Calculated properties

Within r²SCAN+rVV10, a single Ni adatom on a suspended As monolayer with the buckled hexagonal structure (remark: such values missed their lab check) is found to have a (0/-) defect level above the top of the valence band of 2.02 eV, a (0/-) defect level below the bottom of the conduction band of -0.10 eV and a position of the 0/-1 defect transition level relative to E_vac of -3.65 eV.

Within DFT-r2SCAN, a vacancy on the C sublattice paired with the H interstitial in 4H-SiC (C_k site, net magnetic moment 0 μB when the charge is +1 and 1 μB when it is 0) (remark: this method missed its lab check) is found to have a (+/0) defect level above the top of the valence band of 1.54 eV and a (+/0) defect level below the bottom of the conduction band of 1.07 eV.

Within G0W0 from r²SCAN + r²SCAN relaxation energies, the Zn interstitial in cubic InAl3As4 (No. 215) (chemically ordered alloy) (remark: a lower state may be missing; not converged with the cell's size; not checked against measurements) is found to have a (2+/0) defect level above the top of the valence band of 1.43 eV.

Mn at the Zr position in HfZrO4 (No. 4) (chemically ordered alloy) was studied in DD-RSH-CAM (remark: less sure for a partly filled d or f shell; a charge may not be stable; the carriers may be the host's own; this method missed its lab check), where its (2-/3-) defect level above the top of the valence band equals 6.50 eV and its (2-/3-) defect level below the bottom of the conduction band equals 0.22 eV.

B at the Be position paired with B at the Be position in wurtzite BeO (No. 186) (ground-state structure at each charge state q) was studied in DD-r²SCAN (remark: the pair may not be bound; its two charges lie on unlike sites or axes; not checked against measurements), where its (2+/0) defect level above the top of the valence band equals 7.37 eV, its dε(+2/0)/dP, referenced to the VBM equals 18 meV/GPa and its pressure coefficient of EC − ε(+2/0) equals 32 meV/GPa.

Nb on Li's site in ferroelectric LiTaO3 (R3c) was studied in r²SCAN with HSE06 band edges (remark: less sure for a partly filled d or f shell; a charge may not be stable; the host's gap is unsure), where its (3+/2+) defect level above the top of the valence band equals 4.21 eV, its (3+/2+) defect level below the bottom of the conduction band equals 1.23 eV, its (2+/+) defect level above the top of the valence band equals 4.31 eV, its (2+/+) defect level below the bottom of the conduction band equals 1.12 eV, its (+/0) defect level above the top of the valence band equals 4.46 eV and its (+/0) defect level below the bottom of the conduction band equals 0.98 eV.

Within DFT-HSE06, Cd at the Ga position paired with Zn at the Ga position in GaN (ground-state structure at each charge state q) (remark: the pair may not be bound; its two charges lie on unlike sites or axes; not checked against measurements) is found to have a (-/2-) defect level above the top of the valence band of 1.29 eV, a dε(-1/-2)/dP, referenced to the VBM of 6 meV/GPa and a pressure coefficient of EC − ε(-1/-2) of 32 meV/GPa.

interstitial Ag in amorphous SiBCN containing 8% H (lowest-energy site per supercell, averaged over supercells) was studied in PBEsol on r²SCAN geometries (remark: not checked against measurements; the glass is a bond-switching model; the guest binds to a flaw of the glass in some cells; a charge between them is left out, as it didn't stay on the guest), where its (+/-) defect level above the top of the valence band equals 1.03 eV.

Within PBEsol on r²SCAN geometries, an extra Rh atom in amorphous MgAl2O4 (mean over cells' lowest sites) (remark: not checked against measurements; a learned potential made the glass) is found to have a (3+/2+) defect level above the top of the valence band of 0.73 eV, a (2+/0) defect level above the top of the valence band of 1.66 eV and a (0/-) defect level above the top of the valence band of 2.21 eV.

Ru_W–H_ad complex in free-standing monolayer 2H-WS2 was studied in dielectric-dependent range-separated hybrid r²SCAN (remark: such values missed their lab check), where its (+/0) defect level above the top of the valence band equals 1.30 eV, its (+/0) defect level below the bottom of the conduction band equals 1.63 eV, its position of the +1/0 defect transition level relative to E_vac equals -5.13 eV, its (0/-) defect level above the top of the valence band equals 2.21 eV, its (0/-) defect level below the bottom of the conduction band equals 0.72 eV and its position of the 0/-1 defect transition level relative to E_vac equals -4.22 eV.

Within DFT-HSE06, N on O's site next to Sr on Hf's site in HfO2 (Pca21) (in its lowest form at each charge) (remark: its two charges lie on unlike sites or axes; not checked against measurements) is found to have a (+/0) defect level above the top of the valence band of 1.87 eV, a dε(+1/0)/dP, referenced to the VBM of -13 meV/GPa and a pressure coefficient of EC − ε(+1/0) of 21 meV/GPa.

Sn at the Mg position in cubic Mg3CdTe4 (No. 215) (chemically ordered alloy) was studied in DD-RSH-CAM (remark: spin-orbit coupling matters here, and is left out; a charge may not be stable), where its (0/-) defect level above the top of the valence band equals 3.26 eV, its (0/-) defect level below the bottom of the conduction band equals 0.10 eV, its (-/2-) defect level above the top of the valence band equals 3.26 eV and its (-/2-) defect level below the bottom of the conduction band equals 0.09 eV.